Simulation summary

When an In atom (neighbours O at 2.06, 2.12, 2.15, 2.19 and 2.38 Å; nearest metal Ga at 3.06 Å; 5.17 Å from the defect) at an O vacancy (charge +1; the missing O was bonded to 2 In, 1 Ga and 1 Zn; nearest metals In at 2.1 Å, In at 2.2 Å, Ga at 2.4 Å, Zn at 2.5 Å and In at 3.2 Å) in a-InGaZnO$_4$ is calculated with LAK on r2SCAN geometries (remark: not checked against measurements; a learned potential made the glass; the isotropic part lacks core polarization; this form is never the stable one in HSE06), the ¹¹⁵In hyperfine tensor average (A$_{xx}$ + A$_{yy}$ + A$_{zz}$)/3 is 44.9 MHz, the smallest-magnitude principal value of the ¹¹⁵In hyperfine tensor is 43.5 MHz, the A$_{mid}$(¹¹⁵In) (hyperfine principal value of intermediate magnitude) is 43.7 MHz and the largest-magnitude principal value of the ¹¹⁵In hyperfine tensor is 47.5 MHz.